Calculated properties

Q: What does r2SCAN with half a core hole give for an O atom (neighbours Ga at 1.83 Å (which has 4 O), Zn at 1.98 Å (5 O), In at 2.04 Å (5 O)) in InGaZnO4 with an amorphous structure (defect-free quenched configuration #3, spectral broadening 1 eV, measured ZnO peak used as the energy calibration standard) (remark: not checked against measurements; a learned potential made the glass)?
A: The peak cross-section of the O K-edge absorption (1st of 3 peaks) is 0.93 Mb, the peak cross-section of the O K-edge absorption (2nd of 3 peaks) is 1.06 Mb and the peak cross-section of the O K-edge absorption (3rd of 3 peaks) is 0.43 Mb.

Q: What does r2SCAN+rVV10 give for the reaction Si-O + H2O → Si-OH + H-O of one molecule with one Si-O bond in amorphous HfSiO4 (at one 1.62 Å bond picked as typical, with the attacked Si bonded to 4 O, and the leaving O to 2 Si at an angle of 140° to the bond) (remark: not checked against measurements; a learned potential made the glass; other bonds change too; the search is unsure in glasses with a metal)?
A: The energy of the molecule beside the bond before it reacts (relative to the free gas and the empty glass) is -1.31 eV.

Task: estimate the optB88-vdW//rev-vdW-DF2 result for the reaction TiCpCl3(g) + 2 SiCl4(g) + 8 H2(g) → TiSi2(s) + 5/2 C2H4(g) + 11 HCl(g) (remark: this method missed its lab check, putting depositions too far uphill).
Answer: electronic reaction energy 9.71 eV, reaction free energy with each gas at 1 bar (200 °C) 7.68 eV, reaction free energy with each gas at 1 bar (300 °C) 7.19 eV and reaction free energy with each gas at 1 bar (400 °C) 6.72 eV

Task: estimate the rev-vdW-DF2 result for the CH3O overlayer on NiSi(010) (mixed Ni/Si termination, b < a < c) (cell cross-section 1.16 nm^2) (remark: the surface itself rearranges).
Answer: work function (8.7 per nm²) 3.27 eV, mean Bader charge per adsorbate (8.7 per nm²) -0.81 e, work function (9.5 per nm²) 3.21 eV and mean Bader charge per adsorbate (9.5 per nm²) -0.81 e

Q: What does a collision-limit estimate on ωB97M-V//PBE0-D3(BJ) give for the gas-phase reaction Hf(OMe)4(SMe2) → Hf(OMe)4 + Me2S (remark: not checked against measurements)?
A: The log10 of an upper bound on the high-pressure rate constant in s⁻¹ (200 °C) is 13.0.

Task: estimate the optB88-vdW//rev-vdW-DF2 result for a cyclopentadienyl (Cp) adlayer on Rh(211) (cell cross-section 1.07 nm^2) (remark: not checked against measurements; a forced packing, past saturation).
Answer: mean formation energy per adsorbate (4.7 per nm², against CH4(g) and H2(g)) 4.99 eV

Q: What does r2SCAN+rVV10//rev-vdW-DF2 give for SiBr3 adsorbed on Si-terminated tetragonal WSi2(112) (remark: the same calculation in rev-vdW-DF2 missed its lab check)?
A: The formation energy (against HBr(g), SiH4(g) and H2(g)) is -3.78 eV.

Task: estimate the r2SCAN result for an H atom (neighbours Zn at 1.69 Å (which has 3 O), Ga at 1.73 Å (4 O); nearest O at 2.51 and 2.53 Å) at an O vacancy holding two H (charge 0; as two H on metals; the missing O was bonded to 2 Ga and 1 Zn; nearest metals Ga at 1.8 Å, Zn at 1.9 Å, Ga at 2.2 Å, Zn at 3.2 Å and Ga at 3.2 Å) in amorphous Ga-Zn oxide (Ga:Zn = 1:1) (remark: such values missed their lab check, which had only other elements; a learned potential made the glass).
Answer: quadrupole coupling C_Q of ²H 0.081 MHz and field-gradient asymmetry η 0.04

Q: What does PBEsol give for wurtzite AlN doped with 16.7% La on the cation sites ((0001)-oriented film at +2% biaxial strain, single Al40La8N48 special quasirandom structure, monodomain) (remark: not checked against measurements)?
A: The elastic constant C11 is 248 GPa, the elastic constant C12 is 107 GPa, the elastic constant C13 is 99 GPa, the elastic constant C33 is 254 GPa and the elastic constant C44 is 79 GPa.

Q: What does r2SCAN-D4//ωB97X-D3(BJ) give for the gas-phase reaction Hf(CH3O)3Cp + SiF(OH)(OSiH3)2 → Hf(OSiF(OSiH3)2)(CH3O)3 + CpH (second reactant: a molecular model of a silanol beside a fluoride; surface modeled: silica) (remark: not checked against measurements)?
A: The activation enthalpy at 298 K (from separated reactants, singlet path) is 3.5 kJ/mol.

Q: What does r2SCAN give for an O atom (bonded to 2 In and 2 Zn; 3.26 Å from the defect) at interstitial H (charge -1; as H on metal; nearest metals Zn at 1.7 Å, In at 2.0 Å, Zn at 2.5 Å, Ga at 3.1 Å and Zn at 3.1 Å) in amorphous phase of In-Ga-Zn-O with 1:1:2 cation stoichiometry (remark: such values missed their lab check; a learned potential made the glass; usually not the lowest form at this charge)?
A: The quadrupole coupling C_Q of ¹⁷O is -3.93 MHz and the field-gradient asymmetry η is 0.59.

Task: estimate the HSE06 result for a N–vacancy defect pair (N_C–V_C) in 3C-SiC [F-43m] (global-minimum configuration found for each charge state) (remark: a charge isn't stable at this strain; not checked against measurements).
Answer: transition level above the valence band top at -2% biaxial strain in the (001) plane in the most favourable orientation (+1/0) 2.462 eV and transition level above the valence band top at +2% biaxial strain in the (001) plane in the most favourable orientation (+1/0) 1.906 eV

Q: What does r2SCAN give for an O atom (neighbours Zn at 1.91 Å (which has 4 O), Zn at 1.96 Å (4 O), In at 2.05 Å (3 O); 3.22 Å from the defect) at an O vacancy (charge +1; the missing O was bonded to 1 In and 2 Zn; nearest metals Zn at 1.8 Å, In at 1.9 Å, Zn at 1.9 Å, Zn at 2.9 Å and In at 3.0 Å) in amorphous phase of In-Ga-Zn-O with 1:1:4 cation stoichiometry (remark: a learned potential made the glass; this form is never the stable one in HSE06)?
A: The net s spin on the atom (in its PAW sphere) is 0.003 electrons and the net p spin on the atom (in its PAW sphere) is 0.088 electrons.

Task: estimate the PBEsol on r2SCAN geometries result for Te_Se at the (111) CTB in ZnSe [F-43m] (ortho-twin, in the 0 charge state) (remark: not checked against measurements).
Answer: segregation energy (on the site nearest the fault plane, negative if bound) -0.004 eV

Task: estimate the r2SCAN ΔSCF on r2SCAN+rVV10 geometries result for an F atom (bonded to Si, and to Si of the surface) of intact adsorbed SiMe3F on pristine p(2×2)-reconstructed Si(100) with buckled dimers (surface coverage 0.85 nm⁻²) (remark: its lab check passed, but had no case like this; at best metastable, as a reacted form is lower).
Answer: core-level F 1s binding energy (from the vacuum level of the adsorbate-free surface, calibrated to one measured line) 692.51 eV

Task: estimate the optB88-vdW//rev-vdW-DF2 result for the conversion of Al(N(CH3)2)2* and IrCl(CO)3* into Al(N(CH3)2)2Cl* and Ir(CO)3* on aluminum/iridium-terminated IrAl(110) (remark: this method puts whole depositions too far uphill).
Answer: reaction energy (each species adsorbed separately) -0.98 eV

Task: estimate the HSE06 at r2SCAN's lattice result for a C–Cu defect pair (C_O–Cu_i) in quartz (SiO2) [P3_221] (charge -1, C1 symmetry, atom: the defect's C, with 3 Si as neighbours).
Answer: single-atom (Einstein) wavenumber (stiffest axis, with all other atoms held) 1057 cm-1

Task: estimate the r2SCAN on HSE06 geometries result for a C interstitial in β-Si3N4 (charge +3, spin 1/2, about Cs symmetry, nucleus: Si with 4 N at 1.70 to 1.87 Å, 2.35 Å from the atom with the most spin, mean of 2 alike) (remark: the isotropic part lacks core polarization).
Answer: isotropic ²⁹Si hyperfine coupling a -29.9 MHz and axial ²⁹Si hyperfine coupling b (A∥ = a + 2b) -0.94 MHz

Task: estimate the LDA result for wurtzite ZnO with Sr on 33.3% of the cation sites (stress-free, one quasi-random Zn32Sr16O48 cell, single domain) (remark: not checked against measurements; linear only in small strains).
Answer: elastic constant C11 110 GPa, elastic constant C12 76 GPa, elastic constant C13 79 GPa, elastic constant C33 120 GPa and elastic constant C44 19 GPa

Q: What does HSE06 on r2SCAN geometries give for an O atom (neighbours Ga at 1.87 Å (which has 4 O), Zn at 1.97 Å (2 O), Zn at 1.99 Å (4 O), Zn at 2.17 Å (4 O); 2.87 Å from the defect) at an O vacancy (charge +1; the missing O was bonded to 1 Ga and 2 Zn; nearest metals Zn at 1.5 Å, Ga at 2.0 Å, Zn at 2.8 Å, Ga at 3.0 Å and Zn at 3.1 Å) in amorphous oxide of Ga and Zn in the atomic ratio 2:1 (remark: not checked against measurements; a learned potential made the glass; this form is never the stable one in HSE06)?
A: The isotropic ¹⁷O hyperfine coupling is -67.0 MHz, the principal ¹⁷O hyperfine value (smallest in size) is -55.7 MHz, the principal ¹⁷O hyperfine value (middle in size) is -56.2 MHz and the principal ¹⁷O hyperfine value (largest in size) is -89.1 MHz.

Task: estimate the r2SCAN-D4/SMD//B3LYP-D4 result for the aqueous cleavage of the Si-O bond of Si(OSiH3)2(NH2)-OSiH3 (a cluster model of silicon oxynitride) by water (helped by H3PO4) (3 further explicit waters, etchant at 1 mol/L, associative path) (remark: this method missed its lab check).
Answer: Gibbs energy of the product complex relative to the separated reactants (25 °C) 4.1 kJ/mol

Task: estimate the RPBE result for Bi at the Σ5 symmetric tilt grain boundary on the (310) plane with [001] tilt axis in fcc Cu (solute concentration at the boundary of 1 atom/0.81 nm²) (remark: only its sign in r2SCAN was checked against measurements).
Answer: Rice-Wang change in the work of separation per solute atom (negative if embrittling) (solute left where the cleavage finds it) -0.90 eV

Q: What does rev-vdW-DF2 give for the (110) face of tungsten with one silver atom incorporated substitutionally in its first atomic layer (remark: this method missed its lab check on pure metals)?
A: The substitution energy (Ag taken from solid Ag, W returned to solid W) is 0.46 eV and the segregation energy (from the like site 4.4 Å deep, negative if this site is favored) is -1.92 eV.

Q: What does RPBE//r2SCAN+rVV10 give for the reaction Al* + CF3COOH(g) → Al(CF3COO)* + H* (on O) at a top Al atom (originally bonded to 3 O) on bare α-Al2O3(0001) (1.37 nm² cell) (remark: not checked against measurements)?
A: The reaction energy of the ligand's uptake is -1.42 eV.